{"compound": "water interstitial (H2O or 2 OH) in amorphous In-Ga-Zn oxide of atomic ratio In:Ga:Zn = 3:1:1", "method": "HISS", "remark": "a learned potential made the glass; not checked against measurements, and a related check on crystals missed", "standard deviation over sites beside voids of the energy as two hydroxyls less that as the whole molecule [eV]": 0.33}
{"compound": "gas-phase dissociative ionization e⁻ + AlMe(iPr) → Al(iPr) + CH3⁺ + 2 e⁻", "method": "CCSD(T)//ωB97X-D3(BJ)", "remark": "not checked against measurements", "reaction threshold energy from thermochemistry at 0 K [eV]": 11.66}
{"compound": "gas-phase reaction GaBr3(C2H4) → GaBr3 + C2H4", "method": "a collision-limit estimate on ωB97M(2)//PBE0-D3(BJ)", "remark": "not checked against measurements; a ligand is only loosely held", "log10 of an upper bound on the high-pressure rate constant in s⁻¹ at 200 °C": 12.8}
{"compound": "S at the Σ9 (114)[1-10] symmetric tilt boundary in body-centred cubic Mo", "system": "interstitial, 2.37 solute atoms/nm²", "method": "r²SCAN + Landauer transport", "remark": "this method missed its lab check on pure metals' clean boundaries; may not be converged", "additional specific resistance due to the solute [fΩ m²]": 0.136, "resistance–area product (RA) [fΩ m²]": 1.03, "average reflection probability R [%]": 55.8, "area-normalized Landauer conductance [×10¹⁵ S/m²]": 0.5433}
{"compound": "pristine Co(0001)", "system": "C atom (in C2H6Si; bonded to 3 H and Si; one of 2 alike) of reacted SiMe3Cl (split into C2H6Si (on Co), CH3 (on Co) and Cl (on Co)), at a coverage of 1.19/nm²", "method": "r²SCAN on r²SCAN+rVV10 geometries", "remark": "other products may be lower", "ground-state Bader charge of C [e]": -0.74, "atoms-in-molecules (AIM) charge on C with the core vacancy present and its charge counted [e]": -1.36, "core-hole-induced increase in the adsorbate's Bader electron count (overestimates CT)": 0.83, "spread of the C 1s initial-state shifts across like atoms (highest minus lowest) [eV]": 0.17}
{"compound": "anatase TiO2 co-doped with 1 B on Ti and 1 F on O sites per 8 formula units", "system": "lowest-energy config. found, stress σ = 0, s.g. P1", "method": "r²SCAN+rVV10", "remark": "not checked against measurements", "O-projected weight of the valence band edge": 0.95, "Ti-projected weight of the valence band edge": 0.05, "Ti contribution to the conduction band minimum": 0.97}
{"compound": "gaseous CoI", "system": "name: cobalt monoiodide", "method": "ωB97X-D3(BJ)", "Co–I interatomic distance [Å]": 2.402}
{"compound": "gaseous Hf(vinyl)4", "system": "name: tetravinylhafnium", "method": "B2GP-PLYP-D3(BJ)//ωB97X-D3(BJ)", "remark": "not checked against measurements", "ionisation energy (vertical) [eV]": 9.26, "IE_ad (rearranged cation structure) [eV]": 5.62, "adiabatic EA [eV]": 0.32, "anion VDE [eV]": 0.57}
{"compound": "single Cu adatom on W(110)-(2×1)-O with 0.5 ML of O in threefold hollow sites", "method": "rev-vdW-DF2", "remark": "the same calculation in r2SCAN+rVV10 missed its lab check on barriers", "lowest hopping diffusion barrier [eV]": 0.337, "hopping diffusion barrier along the second easiest direction [eV]": 1.628}
{"compound": "gas-phase reaction BCl(OH)2 → B(OH)2 + Cl", "method": "r²SCAN-D4//PBE0-D3(BJ)", "remark": "not checked against measurements", "DH_298 (bond dissociation enthalpy) [kJ/mol]": 497.9}
{"compound": "the gas-phase dissociative electron attachment e⁻ + Si(SiH3)F3 → SiF3 + SiH3⁻", "method": "PBE0-D3(BJ)//ωB97X-D3(BJ)", "remark": "not checked against measurements", "reaction threshold energy from thermochemistry at 0 K [eV]": 2.11}
{"compound": "gaseous HfCl4(py)⁺", "system": "doublet, cation of: tetrachloro(pyridine)hafnium", "method": "ωB97X-D3(BJ)", "minimum Hf–Cl distance between central atom and ligand [Å]": 2.294, "maximum centre-to-ligand Hf–Cl distance [Å]": 2.468, "Hf–N interatomic distance [Å]": 2.244, "smallest chlorine–hafnium–chlorine angle [°]": 63, "∠(Cl–Hf–Cl)_max [°]": 125, "Cl-Hf-N bond angle (min.) [°]": 84}
{"compound": "the Al vacancy on fcc Al(311)", "system": "ideal cut", "method": "RPBE", "remark": "the same calculation in r2SCAN missed its lab check on pure metals' adatoms", "migration energy E_m for motion along [0-11] [eV]": 0.53, "diffusion activation energy E_A ∥ [0-11] (formation plus migration) [eV]": 0.71, "E_m (⊥ [0-11]) [eV]": 0.76, "diffusion activation energy (formation + migration) across [0-11] [eV]": 0.94}
{"compound": "diamond cubic Si", "space_group": "Fd-3m", "system": "interstitial Cr, net spin 5 μB at charge +1 and 4 μB at charge 0", "method": "DFT-r2SCAN", "remark": "from an extrapolated curve; such barriers missed their lab check, and real ones can be far lower", "classical activation energy for electron capture at charge +1, from the CC diagram [eV]": 0.00, "classical hole capture barrier at charge 0 from the configuration coordinate diagram [eV]": 1.64}
{"compound": "Ta(CH3)2* dissociation to Ta(CH3)* + CH3* on TaSi2(10-12)-Si", "method": "rev-vdW-DF2", "remark": "this method puts whole depositions too far uphill", "reaction energy at infinite separation of the adsorbed species [eV]": -0.49}
{"compound": "rutile tin dioxide", "space_group": "P4_2/mnm, #136", "system": "V_O, minimum-energy configuration at every charge state", "method": "DFT-r2SCAN", "remark": "not checked against measurements", "defect relaxation volume for q = 0 [Å³]": 1.2, "dE_f/dε for biaxial strain in the (001) plane, tension positive, q = 0 [meV/%]": -17, "strain coefficient of the formation energy for uniaxial stress along [100], tension positive, charge state q = 0 [meV/%]": -3}
{"compound": "gas-phase dissociation Fe(chd)(CO)2 → Fe(chd)(CO) + CO", "system": "chd: 1,3-cyclohexadiene", "method": "B2GP-PLYP-D3(BJ)//ωB97X-D3(BJ)", "remark": "not checked against measurements; a ground state's spin is unsure", "bond dissociation energy at 0 K [eV]": 2.26}
{"compound": "low quartz (silica)", "system": "Cu_i, total magnetic moment 1 μB for q = +2 and 0 μB for q = +1, metastable configuration at q = +1", "method": "DD-r²SCAN", "remark": "one vibration describes it poorly; such values missed their lab check", "Huang–Rhys factor S for relaxation in charge state +2 from the geometry of charge state +1": 70, "ħΩ (charge +2, +2/+1 configuration coordinate) [meV]": 17, "Huang–Rhys factor S for relaxation in charge state +1 from the geometry of charge state +2": 100, "ħΩ (charge +1, +2/+1 configuration coordinate) [meV]": 11, "PL band width W(0 K) for electron capture by the +2 state [eV]": 0.52, "luminescence band width at 0 K for capture of a hole by the defect with charge +1 [eV]": 0.51}
{"compound": "Si-terminated NbSi2(10-12) with an adlayer of SiH3", "system": "periodic surface cell of 1.53 square nanometres", "method": "rev-vdW-DF2", "remark": "the surface itself rearranges; at best metastable in rev-vdW-DF2", "φ (coverage 8.5 nm⁻²) [eV]": 4.77}
{"compound": "germanium", "space_group": "P6_3/mmc, #194", "system": "Bi_Ge at the (0001) I3 (T2) stacking fault, q = +1", "method": "HSE06 on r²SCAN geometries (VASP)", "remark": "not checked against measurements", "segregation energy at the site closest to the fault plane (negative = bound) [eV]": -0.003}
{"compound": "Ir (fcc) sigma-3 (112)[1-10] symmetric tilt grain boundary containing Cu", "system": "solute on the most highly compressed Ir site, 0.72 nm² of boundary per solute atom", "method": "DFT-r2SCAN", "remark": "this method missed its lab check", "segregation energy relative to a substitutional site in bulk Ir (negative = favorable segregation) [eV]": 0.11}
{"compound": "HfZrO4", "space_group": "Pc", "system": "Ge on Hf's site, polar orthorhombic phase, Hf and Zr in alternate (001) planes, charge +1, spin 1/2, about C1 symmetry, nucleus: Zr with 7 O at 2.01 to 2.39 Å, 2.39 Å from the atom with the most spin", "method": "r²SCAN on HSE06 geometries", "remark": "the isotropic part is numerically unsure by about 3 MHz; the isotropic part lacks core polarization; in a test radical the isotropic part was over 25% off the all-electron value", "⁹¹Zr isotropic hyperfine coupling constant [MHz]": 2.77}
{"compound": "a free-standing (101) film of 3 cation layers cut from rutile (P42/mnm) TiO2", "system": "bare", "method": "r²SCAN+rVV10", "remark": "this method missed its lab check", "interlayer relaxation between cation layers 1 and 2 relative to the bulk (numbered from the surface, averaged over both faces) [%]": -3.2}
{"compound": "wurtzite gallium nitride", "system": "Co_i, charge +1, spin 1, about C3v symmetry, nucleus: N with 4 Ga at 1.96 to 2.00 Å, 2.41 Å from the atom with the most spin, mean of 3 alike", "method": "DFT-HSE06", "isotropic part of the nitrogen-14 hyperfine tensor [MHz]": 9.09, "nitrogen-14 anisotropic hyperfine parameter (A∥ − a)/2 [MHz]": 1.15, "e²Qq/h (¹⁴N) [MHz]": -0.44, "η": 0.05, "net spin within the atom's Voronoi cell [electrons]": 0.033, "s-orbital spin population in the atom's PAW sphere [electrons]": 0.006}